Simulation summary

reaction Ru(PhEt)(chd)* → Ru(chd)* + PhEt* on Ru(0001) precovered with 7.5 O per nm², 1.59 nm² cell, PhEt: ethylbenzene, chd: 1,3-cyclohexadiene
functional: optB88-vdW//rev-vdW-DF2
remark: the same calculation in rev-vdW-DF2 missed its lab check on clean surfaces' barriers
activation barrier relative to the adsorbed reactant: 1.22 eV

the aqueous cleavage of the Si-O bond of Si(OSiH3)2(OH)-OSiH3 (a cluster model of SiO2) by H3PO4 with H3O⁺, 3 further explicit waters, etchant at 1 mol/L, its parts already together, associative path
functional: ωB97M-V/SMD//B3LYP-D4
remark: this method missed its lab check
gas-phase electronic energy component of the Gibbs free energy of activation at 25 °C: -34.9 kJ/mol
solvation part of ΔG_act (continuum model, T = 25 °C): 26.3 kJ/mol
zero-point vibrational energy (ZPVE) contribution to the Gibbs energy of activation at 25 °C: 16.4 kJ/mol
thermal enthalpy part of the Gibbs energy barrier at 25 °C: -7.2 kJ/mol

hexagonal La2O3 (P-3m1), Sn on La's site, net spin 0 μB at charge -1 and 1 μB at charge -2, in a metastable form at charge -1
functional: DD-r²SCAN
remark: one charge is never the lowest (negative U); such values missed their lab check
vertical excitation energy from the defect level to the CBM, initial charge state -2: 2.54 eV

Cl-Ge(100)(2×1) with one Ge-Cl bond on each dimer atom, one impact of a neutral 25 eV Ar atom, θi = 0°, b = 0.71 Å from Ge at −2.6 Å and 1.29 Å from Ge at −4.0 Å relative to the top, T_slab = 0 K
functional: r²SCAN+rVV10 on r²SCAN geometries
remark: not checked against measurements; one trajectory, not a mean
net energy change of the relaxed slab plus any departed species at rest, relative to the pristine slab and the free projectile: 2.14 eV

Mo-doped In2O3 (Ia-3, 4.8×10²⁰ cm⁻³, 1.56% of In sites substituted), r2SCAN cell dimensions of the dopant-free crystal, periodic neutral dopants on 6-coordinate sites with O ligands, local point group -3, spin-orbit effects excluded
functional: LAK on r²SCAN geometries
remark: the same calculation in HSE06 missed its lab check; another form is close in energy, and other methods may prefer it; dopant states pin the Fermi level, so the carrier count is an estimate
Burstein–Moss shift of the undoped host at the same electron concentration in the rigid-band approximation: 0.401 eV
optical effective mass of the undoped host in the rigid-band approximation at the same electron concentration: 0.273 mₑ
unscreened free-carrier plasma energy from rigid filling of the undoped host's conduction bands to the same electron concentration: 0.836 eV

Si-O bond breaking by HF2⁻ in the water-solvated Si(CH3)2(OH)-OSi(OH)3 cluster model of a low-permittivity organosilicate, explicit solvation by 3 further H2O, 1 mol dm⁻³ etchant, by an associative mechanism
functional: ωB97M-V/SMD//B3LYP-D4
remark: this method missed its lab check
G(reactant complex) − G(separated reactants) at 25 °C: 1.5 kJ/mol
free energy of the Si–F bond-forming transition state TS1 relative to the isolated reactants at 25 °C: 62.1 kJ/mol
ΔG(INT) vs. separated reactants (adduct, 25 °C): 51.7 kJ/mol
ΔG of the product complex vs. separated reactants (25 °C): 6.2 kJ/mol

the gas-phase dissociative ionization e⁻ + YCl2(NHtBu) → YCl(NHtBu) + Cl⁺ + 2 e⁻
functional: B2GP-PLYP-D3(BJ)//ωB97X-D3(BJ)
remark: not checked against measurements
thermochemical threshold Eth(0 K): 18.24 eV

GaN(10-10) terminated by one NH2 per top Ga and one H per top N, loaded with 6.1 HCl/nm², 0.99 nm² surface cell
functional: HSE06//r²SCAN+rVV10
HOMO level of the slab's upper half relative to vacuum: -6.34 eV
LUMO energy of the top half of the slab with respect to the vacuum level: -3.27 eV

theta-Al2O3 (C2/m), N on O's site next to interstitial H, in its lowest form at each charge
functional: r²SCAN
remark: the pair may not be bound; not checked against measurements
lowest principal elastic dipole moment at charge +2 and EF = Ev (positive sign: defect expands the lattice): -6.2 eV
middle principal elastic dipole moment at charge +2, Fermi level at VBM (sign convention: positive expands the crystal): 11.1 eV
highest elastic dipole principal value for the defect with charge +2, Fermi level at the top of the valence band (expansion positive): 15.9 eV

decomposition of surface-bound HCOOH to surface-bound HCOO and H on Rh(211) with 9.4 coadsorbed CO per nm², surface cell area 1.07 nm²
functional: optB88-vdW//rev-vdW-DF2
remark: not checked against measurements
reaction energy for separately adsorbed reactants and products: 0.33 eV

cubic magnesium zinc selenide MgZn7Se8 (F-43m, cubic), Sb replacing Se, ordered alloy, 16e Wyckoff site, 4-fold Zn coordination, average bond length 2.47 Å
functional: HSE
remark: not checked against measurements
zero-phonon transition energy for electron capture by the q = 0 defect: 1.39 eV
relaxation energy E_rel (electron capture, initial charge 0): 0.45 eV
average phonon energy ⟨ħω⟩ for electron trapping at a defect of charge 0: 23 meV
lower limit of the Huang-Rhys parameter for electron capture at q = 0: 19.4
classical barrier for nonradiative electron capture in the 0 charge state: 0.50 eV
emission maximum assuming radiative electron capture by a center of charge 0: 0.94 eV

surface step Si3H8* → SiH3SiH2* + SiH3* on NiSi(111), nickel/silicon-terminated, precovered by 0.6 iPr-dad per nm², 1.54 nm² cell, iPr-dad: 1,4-diisopropyl-1,4-diazabutadiene
functional: r²SCAN+rVV10//rev-vdW-DF2
remark: not checked against measurements; an adsorbed state may be short-lived
reaction energy for separately adsorbed reactants and products: -1.67 eV

antipolar orthorhombic (Pbca) ZrO2 with Al on 12.5% of the cation sites and Mo on 6.25% of the cation sites, stress-free, one quasi-random Zr26Al4Mo2O64 cell
functional: LDA
remark: not checked against measurements
shortest pseudocubic lattice parameter: 4.938 angstrom
intermediate pseudo-cubic cell parameter: 4.985 angstrom
longest pseudocubic lattice parameter: 5.154 angstrom

otherwise H-terminated diamond (111) surface, reaction NH3(g) → NH2* + H* (dissociative adsorption) at two neighbouring top atoms (bare C and bare C), 0.88 nm² surface cell
functional: transition-state theory on HSE06-D3(BJ)//r²SCAN+rVV10
remark: r2SCAN+rVV10 missed its lab check on barriers; a spin crossing wasn't calculated; a structure isn't fully relaxed; its electronic state is in doubt
base-10 logarithm of the per-site rate (s⁻¹, per free site) of barrier crossing from the gas at 1 Torr and 700 °C: 1.8
base-10 logarithm of the per-site rate (s⁻¹, per free site) of barrier crossing from the gas at 1 Torr and 900 °C: 2.2
base-10 logarithm of the per-site rate (s⁻¹, per free site) of barrier crossing from the gas at 1 Torr and 1100 °C: 2.5

the gas-phase dissociation BMe2(Me-amd)⁻ → BMe(Me-amd) + CH3⁻, Me-amd: N,N'-dimethylacetamidinato
functional: ωB97M-V//ωB97X-D3(BJ)
remark: not checked against measurements; the ion is at best metastable; a dipole-bound anion wouldn't show in this basis
reaction energy for dissociation at 0 K: 2.67 eV

a-Si:H with 10 at.% H (H12Si108 model), reaction Si-Si + H2S → Si-SH + H-Si of one molecule with one Si-Si bond, local geometry of one bond chosen for a low-lying saddle point: length 2.35 Å, target Si attached to 4 Si, departing Si attached to 4 Si at 99°, 104° and 119° relative to the bond
functional: r²SCAN+rVV10
remark: this method missed its lab check on reaction energies; a learned potential made the glass; other bonds change too; some cells of the glass have a lower form
ΔGr (T = 25 °C, pi = 1 bar for every gas): 0.26 eV
ΔGr (T = 400 °C, pi = 1 bar for every gas): 0.86 eV
ΔGr (T = 900 °C, pi = 1 bar for every gas): 1.60 eV

gaseous ZnH(OH), name: hydrido(hydroxo)zinc
functional: binary-encounter-Bethe (BEB) theory on Hartree-Fock orbitals with an ωB97M-V threshold
remark: not checked against measurements
kiz (Maxwellian, Te = 2 eV): 8.5e-17 m³/s

indium zinc oxide (amorphous, 1 In per 3 Zn), In atom (bonded to 5 O at 2.05 to 2.24 Å), defect-free quenched configuration #6
functional: r²SCAN with semicore states
remark: such values missed their lab check, which had only other elements; a learned potential made the glass; the sign means little, as η is near 1
¹¹⁵In quadrupolar coupling constant C_Q: 138 MHz

P on Si's site near the interface of HfO2/SiO2 on Si(001), 7.2 Å into the Si from interface 1, the upper (001) face of Si against SiO2
functional: HSE
remark: one site in one model; shallow levels aren't counted
thermodynamically stable charge state across the entire band gap of Si: 1 e

hydroxylated monoclinic HfO2(001) surface (7.6 bridging OH/nm²), surface O atom (bonded to H and Hf, and to Zr of the adsorbate; 0.4 Å above the adsorbate-free surface's top heavy atom) beside reacted Zr(NMe2)4 (turned into C8H26N4Zr (with H2 from the slab, on O)), adsorbate coverage of 0.95 per nm²
functional: r²SCAN ΔSCF on r²SCAN+rVV10 geometries
remark: its lab check passed, but had no case like this; other products may be lower
EB(O 1s) (adsorbate-free surface E_vac = 0, calibrated to one experimental line): 536.72 eV
O 1s BE shift from the substrate signal: 1.42 eV
O 1s core-level shift excluding final-state screening, relative to the same line of the substrate: 0.67 eV
O 1s XPS shift due to final-state effects, measured from the substrate's own peak: 0.75 eV

amorphous In-Ga-Zn oxide (In:Ga:Zn = 2:3:1), O atom (bonded to 2 Ga; 3.41 Å from the defect) at interstitial H (charge -1; as a hydroxyl; nearest metals Ga at 2.5 Å, In at 2.7 Å, In at 2.8 Å, In at 3.0 Å and Ga at 3.0 Å)
functional: r²SCAN
remark: not checked against measurements; a learned potential made the glass; it may ionize in a larger cell; metals trap two of the electrons, and in HSE06 such forms are almost never as stable as charge +1; without the cell's charged background, about 0.2 eV higher per unit of positive charge; with the core hole its sign may differ
initial-state O 1s binding energy relative to the average for oxygen in the defect-free film: -0.49 eV
initial-state O 1s core-level shift (CLS) from the same atom's binding energy in the pristine structure: 0.14 eV

SiCl4 adsorbed on Si-terminated Mo3Si(110) precovered with 16.3 O per nm², surface cell area 1.35 nm²
functional: rev-vdW-DF2
remark: this method missed its lab check on clean surfaces; the surface itself rearranges; the layer rearranges into a lower form than its reference; the search may have missed a lower arrangement of the layer; may include a further rebuilding of the surface
adsorption energy E_ads (negative = bound): -0.42 eV
change in adsorption energy relative to the clean surface (positive = weaker binding): 0.01 eV

amorphous In-Zn oxide (In:Zn = 2:1), Zn atom (bonded to 4 O; 3.30 Å from the defect) at interstitial H (charge -1; as H on metal; nearest metals Zn at 1.7 Å, In at 1.9 Å, In at 2.7 Å, In at 3.1 Å and In at 3.2 Å)
functional: LAK on r²SCAN geometries
remark: such values missed their lab check; a learned potential made the glass; usually not the lowest form at this charge; the sign means little, as η is near 1
nuclear quadrupole coupling constant C_Q of ⁶⁷Zn: -20.6 MHz

H-covered AlN(000-1), reaction GaCl(g) + H* → GaHCl* (insertion in a surface bond) at a surface N atom, H on three top atoms in four, 1.00 nm² cell
functional: r²SCAN+rVV10
remark: charges from the smooth valence density
atoms-in-molecules (Bader) charge on the reacting nitrogen in the activated complex: -2.20 e
atoms-in-molecules (Bader) charge on the reacting hydrogen in the activated complex: -0.04 e
atoms-in-molecules (Bader) charge on the reacting gallium in the activated complex: 1.04 e

orthorhombic titanium monosilicide (Pnma, orthorhombic), added Ti atom, kick-out configuration on an Si site
functional: PBEsol + defect scattering theory
remark: not checked against measurements; only the initial slope, as a whole at.% may add far less; less reliable, as a host atom has left its site; it's magnetic in only some functionals
Δρ0,avg/c in the dilute limit: 113 μΩ cm per at.%

BAs (F-43m) with Ge on 6.25% of the B sites (2.3×10²¹ cm⁻³), periodic array of neutral dopants, at the undoped r2SCAN lattice, no spin-orbit coupling
functional: HSE06 on r²SCAN geometries
remark: not checked against measurements
change in VBM energy due to doping, with the host atom cores as reference: -0.055 eV
unfolded weight at the valence band edge Ev: 98 %
fraction of the valence band edge state on germanium: 4.1 %
host-core-aligned shift of the conduction band minimum (CBM) with doping: -0.260 eV
Bloch character retained by the conduction band edge: 95 %
Ge character of the CBM: 9.3 %

TaB2 (P6/mmm), Sb migration by the interstitial mechanism
functional: r²SCAN
remark: not checked against measurements; the ideal crystal is unstable in this method
activation energy for migration within the (001) plane: 1.96 eV
upper bound on the 3D migration barrier: 4.81 eV
solution energy at the highest saddle point, relative to bulk Sb: 16.37 eV

cubic aluminium (Fm-3m, cubic), P bound to a monovacancy
functional: r²SCAN+rVV10 on rescaled r²SCAN geometries
remark: not checked against measurements
log10 of the vacancy concentration per host atom required to trap 50% of the P at 100 °C: -39.0
log10 of the vacancy concentration per host atom required to trap 50% of the P at 400 °C: -22.0
log10 of the vacancy concentration per host atom required to trap 50% of the P at 800 °C: -14.2

interstitial hydrogen near the interfaces of a ZrO2/SiO2 bilayer dielectric on Si(001), interface 3 (2nd SiO2/ZrO2) + 1.6 Å into a-ZrO2, 1 O bonds at charge +1, 2 Zr bonds at charge -1
functional: HSE
remark: one site in one model; shallow levels aren't counted; its depth differs with its charge
equilibrium charge state at EF = E_VBM of Si: 1 e
stable charge q with the Fermi energy at the bottom of the Si conduction band: -1 e

tetragonal Al2SbAs (P-4m2, tetragonal), I replacing Sb, alloy with an ordered atomic arrangement
functional: r²SCAN+rVV10 with HSE06 band edges
remark: a charge may not be stable
zero-phonon transition energy for hole capture by the q = +1 defect: 1.12 eV
Franck–Condon shift for hole capture at charge +1: 0.46 eV
⟨ħω⟩ (h⁺ capture, initial q = +1): 22 meV
S (Huang–Rhys, lower bound) for h⁺ capture at q = +1: 20.9
crossing-point barrier for nonradiative multiphonon hole capture by the center in charge state +1: 0.23 eV
luminescence band width at 300 K for capture of a hole by the defect with charge +1: 0.37 eV

interface-adjacent O vacancy for o-Hf0.5Zr0.5O2(100) on a-Al2O3, 3.9 Å from interface 2 in a-Al2O3, coordinated by 3 Al
functional: TASK
remark: one site in one model; a nearby site is lower; a lower state of another sort isn't counted; includes a wider rearrangement of the stack; not converged with the cell's size; a lower structure may be missing; the same calculation in HSE06 missed its lab check
ε(+2/0) above the valence band of orthorhombic-phase Hf0.5Zr0.5O2: 3.64 eV

interstitial O near the interface of HfO2/SiO2 on Si0.5Ge0.5(001) strained to Si, 0.1 Å into the amorphous SiO2 from interface 1, the upper (001) face of Si0.5Ge0.5 against SiO2, bonded to 2 Si at charge 0, bonded to 2 Si at charge -2
functional: HSE
remark: one site in one model; one charge is only metastable; the defect moves or rebonds away from this site; not converged with the cell's size; this method missed its lab check
E(0/-1) − EV, with EV of Si0.5Ge0.5: 1.87 eV
trap depth below the Si0.5Ge0.5 conduction band edge, 0/-1 transition: -1.13 eV
trap energy ET − EV for the 0/-1 transition, with respect to the a-SiO2 valence band: 6.35 eV
EC − Et (0/-1, a-SiO2): 1.12 eV
trap energy ET − EV for the 0/-1 transition, with respect to the a-HfO2 valence band: 5.58 eV
EC − Et (0/-1, a-HfO2): -0.02 eV